Simulation summary

At the PBEsol at r2SCAN's lattice level, Na on Zn's site next to S on O's site in wurtzite ZnO (P63mc) (charge +3, C1 but nearly Cs symmetry) (remark: further local modes may be missing) shows a ⟨d(S–O)⟩ over 2 O neighbors of the defect S of 1.634 Å.
At the RPBE at r2SCAN's lattice level, a defect pair of Ti on the Hf site and S on the O site in monoclinic HfO2 (P21/c, monoclinic) (net charge +4, oxygen site of coordination number 3, defect symmetry C1) shows a ⟨d(S–O)⟩ over 2 O neighbors of the defect S of 1.596 Å.